Y2NbVO8 (I-4) was studied in DFT-r2SCAN (remark: doubtful), where its effective mass of electrons equals 3.48 m₀.

Within mBEEF, K2SnH6 (Fm-3m, cubic) is found to have an effective mass of electrons of 0.43 m₀.